ordered Mg0.5Cd0.5S0.5Se0.5 (P3m1), ε_biax = -2.4% in the (10-10) plane by WC → calculated energy gap 1.2 eV